Simulation summary

Task: estimate the PBEsol result for orthorhombic Sc4BiTe2S (space group Pmmm) (remark: doubtful: the cell and its end members may not have kept one structure).
Answer: formation energy referenced to the Pmmm phases of Sc4BiS3 and Sc4BiTe3 26.01 meV atom⁻¹

Q: What does LDA give for Te-site Pt (Pt_Te) in hexagonal gallium monotelluride (sublattice concentration 1/16) (remark: doubtful: it includes the strain energy of another functional's geometry)?
A: The substitution energy E_sub is 1.42 eV.

Task: estimate the LDA result for the (11-20) surface of AlNbCN (space group P3m1) (6.4 Å film).
Answer: conduction band minimum below the vacuum level 3.81 eV

Task: estimate the r2SCAN+SOC result for a neutral Pt-on-Cu antisite (Pt_Cu) (site 2 of 3) in orthorhombic intermetallic Pt6AuCu5 (space group Immm) (36 atoms/cell).
Answer: average DOS within approximately ±0.4 eV of the Fermi level 0.900 states/eV per atom

Q: What does HSE06 give for the (001) surface of Sc3GeS2 (space group Immm) (5.6 Å film)?
A: The WF is 2.64 eV.

Task: estimate the r2SCAN+D3(BJ) result for the (010) surface of Cs3NaTe4 (space group Immm) (9.7 Å film).
Answer: WF 3.55 eV

Q: What does PBEsol give for orthorhombic yttrium palladium platinum germanide (Y2Pd3PtGe4) (space group C222)?
A: The average DOS within approximately ±0.4 eV of the Fermi level is 0.497 states/eV per atom.

Q: What does r²SCAN give for Ag substituting for Mg in MgYCu (space group C2/m) (1 in 12)?
A: The average DOS within approximately ±0.4 eV of the Fermi level is 0.664 states/eV per atom.

Q: What does PBEsol give for monoclinic MgZnCd3STe4 (space group Cc) (remark: doubtful: it relaxed to a cell whose proportions differ from the given one's by over 8%)?
A: The atomic volume is 30.5 Å^3/atom.

Task: estimate the PBEsol result for monoclinic cadmium diarsenide (space group P21/c).
Answer: atomic volume 26.9 Å^3/atom

Q: What does r2SCAN+rVV10 give for the (100) surface plane of tetragonal intermetallic V4Ru4Ni5 (space group I4/m) (film 13.8 angstroms in thickness)?
A: The WF is 4.35 eV.

Task: estimate the PBEsol result for tetragonal intermetallic RuRh2Co (space group P4/mmm).
Answer: K0 279 GPa

Task: estimate the rVV10 result for Mo-site In (In_Mo) (site 3 of 3) in monoclinic TiMo3S5Se3 (space group Cm) (sublattice concentration 1/6).
Answer: substitution energy E_sub 3.10 eV

Q: What does HSE06+D3(BJ) give for Te-site Si (Si_Te) (6-fold site) in rhombohedral dibismuth tritelluride (space group R-3m) (sublattice concentration 1/21)?
A: The substitution energy E_sub is 2.82 eV.

Task: estimate the r²SCAN result for S-site B (B_S) in monoclinic sulfur(VI) oxide (space group P21/c) (sublattice concentration 1/8).
Answer: total spin magnetic moment of the cell 3 μB and max. atomic spin moment ms 1.075 μB

Q: What does HSE06 give for the (100) surface plane of tetragonal tantalum monophosphide (space group I41md) (film 9.9 angstroms in thickness) (remark: doubtful)?
A: The WF is 4.95 eV.

Q: What does HSE06 give for a (111) thin film of intermetallic Y2FeGa6 (approximately 15 Å thick, indexed in the ordered unit cell, with Al on the outermost Ga sites)?
A: The net magnetic moment μ is 0.26 μB/atom.

Q: What does optB86b-vdW give for a neutral Al monovacancy (V_Al) in cubic intermetallic TiWMoAl (space group F-43m) (32-atom supercell, elemental reference states) (remark: doubtful: it includes the strain energy of another functional's geometry)?
A: The energy of formation is 1.84 eV.

Task: estimate the PET-OMat-S (machine-learned potential) result for Co2NbGe2 (space group I4/mmm).
Answer: K0 172 GPa

Task: estimate the SOGGA result for a neutral Mg-on-Ga antisite (Mg_Ga) (6-fold site) in rhombohedral intermetallic MgNi6Ga8 (space group R-3) (30 atoms/cell).
Answer: average DOS within approximately ±0.4 eV of the Fermi level 0.359 states/eV per atom

Q: What does optPBE-vdW give for tetragonal intermetallic MgTi2Mo (space group P4/mmm)?
A: The E_form is -0.03 eV per atom.

Q: What does PBEsol give for Zr2Co2Al (space group P4/mbm)?
A: The lowest zone-center optical phonon frequency (negative if imaginary) is 82.50 1/cm.

Task: estimate the LDA result for the (11-20) surface of Ba2PdSe (space group R-3m) (9.1 Å film) (remark: doubtful: it includes the strain energy of another functional's geometry).
Answer: surface energy per unit area 0.64 J m⁻²

Q: What does HSE06 give for orthorhombic francium palladium selenide (Fr2PdSe2) (space group Immm)?
A: The calculated widest band gap in the vicinity of the Fermi level is 1.782 eV and the calculated gap between the highest occupied and lowest unoccupied levels is 1.782 eV.